compound & space group & case & theory & remark & energy of substitution [eV] \\
\hline
ilmenite nickel(II) titanate & No. 148 & point defect $\mathrm{Mo_{Ti}}$, substituted fraction x = 1/8 & DFT-HSE06 & not the ground state; doubtful: it includes the strain energy of another functional's geometry & 4.54 \\